When a neutral missing Te atom (4-fold site) in magnesium yttrium telluride MgY2Te4 (space group #187) (supercell size: 28 atoms) is calculated with PBE, the mean outward shift of the defect site's first shell of neighbours is -0.268 Å and the largest shift of a host atom is 0.552 Å.
When a neutral missing Te atom in manganese telluride MnTe (space group #194) (supercell size: 32 atoms) is calculated with PBEsol (remark: not the ground state), the mean outward shift of the defect site's first shell of neighbours is 0.097 Å and the largest shift of a host atom is 0.148 Å.
We ran r2SCAN on neutral In on the Sc site in scandium aluminum indium oxide ScAl2InO6 (space group #146) (supercell size: 40 atoms) and found that its mean outward shift of the defect site's first shell of neighbours is 0.037 Å and its largest shift of a host atom is 0.040 Å.
We ran PBEsol on neutral Mn on the Au site in Au-Mn compound AuMn (space group #221) (supercell size: 32 atoms) and found that its mean outward shift of the defect site's first shell of neighbours is -0.008 Å and its largest shift of a host atom is 0.051 Å.
When a neutral N-on-C antisite in TiZrCN (space group R3m) (28-atom cell) is calculated with r2SCAN, the mean outward shift of the defect site's first shell of neighbours is 0.014 Å and the largest shift of a host atom is 0.029 Å.
We ran PBE on a neutral missing Zn atom (site 5 of 5) in magnesium zinc oxide MgZn5O6 (space group #8) (supercell size: 36 atoms) and found that its mean outward shift of the defect site's first shell of neighbours is 0.231 Å and its largest shift of a host atom is 0.300 Å.
When a neutral missing Mg atom in ordered Mg0.25Zn0.75S0.75Te0.25 (space group #156) (supercell size: 32 atoms) is calculated with PBEsol, the mean outward shift of the defect site's first shell of neighbours is -0.125 Å and the largest shift of a host atom is 0.215 Å.
We ran PBEsol on a neutral missing N atom in zirconium nitride Zr3N4 (space group #220) (supercell size: 28 atoms) and found that its mean outward shift of the defect site's first shell of neighbours is 0.003 Å and its largest shift of a host atom is 0.161 Å.
We ran rVV10 on a neutral missing Te atom (site 3 of 4) in ordered W0.25Mo0.75Te2 (space group #44) (supercell size: 24 atoms) and found that its mean outward shift of the defect site's first shell of neighbours is -0.084 Å and its largest shift of a host atom is 0.100 Å.
We ran r²SCAN+D3(BJ) on a neutral missing Ti atom in niobium titanium sulfide NbTiS4 (space group #187) (supercell size: 24 atoms) and found that its mean outward shift of the defect site's first shell of neighbours is -0.380 Å.
We ran PBE on a neutral Ta-on-Nb antisite in TaNbO5 (space group Pmm2) (28-atom cell) and found that its mean outward shift of the defect site's first shell of neighbours is 0.001 Å and its largest shift of a host atom is 0.031 Å.
We ran PBE+D3(BJ) on a neutral missing Zr atom in ordered Zr0.5Ti0.5SSe (space group #164) (supercell size: 24 atoms) and found that its mean outward shift of the defect site's first shell of neighbours is 0.013 Å and its largest shift of a host atom is 0.033 Å.
When a neutral Sn-on-Zn antisite (site 2 of 2) in Zn2SnGeO6 (space group R3) (40-atom cell) is calculated with PBEsol, the mean outward shift of the defect site's first shell of neighbours is 0.241 Å and the largest shift of a host atom is 0.252 Å.
We ran PBE on a neutral missing Mg atom in ordered Mg0.5Hg0.5S (space group #160) (supercell size: 28 atoms) and found that its mean outward shift of the defect site's first shell of neighbours is 0.002 Å and its largest shift of a host atom is 0.153 Å.
We ran PBEsol on a neutral missing Sb atom in ordered In0.5Al0.5P0.5Sb0.5 (space group #25) (supercell size: 32 atoms) and found that its mean outward shift of the defect site's first shell of neighbours is -0.461 Å and its largest shift of a host atom is 0.694 Å.
When a neutral missing Hf atom (4-fold site) in ordered Hf0.75Ti0.25O2 (space group #121) (supercell size: 24 atoms) is calculated with LDA, the mean outward shift of the defect site's first shell of neighbours is 0.257 Å and the largest shift of a host atom is 0.396 Å.
When a neutral Nb-on-Ge antisite in A15 Nb3Ge (space group Pm-3n) (32-atom cell) is calculated with PBE, the mean outward shift of the defect site's first shell of neighbours is 0.029 Å and the largest shift of a host atom is 0.035 Å.
We ran PBEsol on a neutral Al vacancy in Ga3AlAs4 (space group P1) (under +1% of biaxial strain in the (001) plane ({311} on the underlying cubic axes), 32-atom cell) and found that its mean outward shift of the defect site's first shell of neighbours is -0.264 Å and its largest shift of a host atom is 0.295 Å.
We ran PBEsol on a neutral missing As atom (site 1 of 3) in ordered InP0.4As0.6 (space group #8) (supercell size: 30 atoms) and found that its mean outward shift of the defect site's first shell of neighbours is -0.326 Å and its largest shift of a host atom is 0.424 Å.
We ran LDA on a neutral missing Hg atom (site 1 of 2) in cadmium mercury zinc telluride CdHg2Zn3Te6 (space group #156) (supercell size: 36 atoms) and found that its mean outward shift of the defect site's first shell of neighbours is -0.388 Å and its largest shift of a host atom is 0.412 Å.
When a neutral Br vacancy in vacancy-ordered double perovskite Cs2PtBr6 (space group Fm-3m) (36-atom cell) is calculated with r2SCAN, the mean outward shift of the defect site's first shell of neighbours is 0.053 Å and the largest shift of a host atom is 0.195 Å.
We ran PBE on a neutral missing Al atom (6-fold site) in theta-Al2O3 (space group #12) (supercell size: 30 atoms) and found that its mean outward shift of the defect site's first shell of neighbours is 0.216 Å and its largest shift of a host atom is 0.368 Å.
When a neutral missing O atom in CaSO4 (space group #216) (supercell size: 24 atoms) is calculated with PBE, the mean outward shift of the defect site's first shell of neighbours is -0.320 Å and the largest shift of a host atom is 0.320 Å.
We ran PBE on a neutral Zn-on-Te antisite in ZnTe (space group F-43m) (32-atom cell) and found that its mean outward shift of the defect site's first shell of neighbours is -0.081 Å and its largest shift of a host atom is 0.081 Å.
We ran rev-vdW-DF2 on neutral Mo on the Se site (next to 3 Mo) in WMo2S4Se2 (space group #156) (supercell size: 36 atoms) and found that its mean outward shift of the defect site's first shell of neighbours is -0.062 Å and its largest shift of a host atom is 0.078 Å.
We ran PBEsol on a neutral In-on-Y antisite (site 1 of 2) in Y2ScInN4 (space group R3m) (32-atom cell) and found that its mean outward shift of the defect site's first shell of neighbours is 0.020 Å and its largest shift of a host atom is 0.030 Å.
When a neutral Al vacancy in rhombohedral BiAlO3 (space group R3c) (40-atom cell) is calculated with PBEsol, the mean outward shift of the defect site's first shell of neighbours is 0.176 Å and the largest shift of a host atom is 0.411 Å.
When neutral Ga on the Sc site in scandium gallium aluminum oxide ScGaAl2O6 (space group #146) (supercell size: 40 atoms) is calculated with PBEsol, the mean outward shift of the defect site's first shell of neighbours is -0.064 Å and the largest shift of a host atom is 0.112 Å.
We ran PBEsol on neutral Ru on the Si site in ruthenium mercury silicide Ru2HgSi (space group #123) (supercell size: 32 atoms) and found that its mean outward shift of the defect site's first shell of neighbours is 0.088 Å and its largest shift of a host atom is 0.089 Å.
When a neutral missing Si atom in zinc-blende Si0.5Ge0.5 (space group #216) (supercell size: 54 atoms) is calculated with PBE, the mean outward shift of the defect site's first shell of neighbours is -0.161 Å and the largest shift of a host atom is 0.161 Å.
We ran r2SCAN on a neutral missing Zn atom (4-fold site) in nickel zinc oxide Ni3Zn2O8 (space group #186) (supercell size: 26 atoms) and found that its mean outward shift of the defect site's first shell of neighbours is 0.021 Å and its largest shift of a host atom is 0.032 Å.
When a neutral missing Ga atom in chalcopyrite AgGaS2 (space group #122) (supercell size: 32 atoms) is calculated with PBE, the mean outward shift of the defect site's first shell of neighbours is -0.030 Å and the largest shift of a host atom is 0.233 Å.